At the r²SCAN level, the neutral point defect Cs_{i} in MgLiCsS2 (space group I-4m2) (25-site supercell) shows a theoretical largest eigenvalue gap in the neighborhood of the Fermi level of 3.520 eV and a theoretical highest occupied to lowest unoccupied eigenvalue gap of 0.000 eV.
At the GGA-PBEsol level, a neutral Ra vacancy in Ra2MnF6 (space group P-3m1) (27-atom cell) (remark: doubtful: the cell's symmetry or starting geometry may have kept it from a lower structure) shows a theoretical largest eigenvalue gap in the neighborhood of the Fermi level of 1.475 eV and a theoretical highest occupied to lowest unoccupied eigenvalue gap of 0.000 eV.